When Ba$_2$Au$_4$AgZn$_3$ (C222) is calculated with DFT-PBEsol, the density of states within about 0.4 eV of the Fermi level is 0.413 states/eV per atom.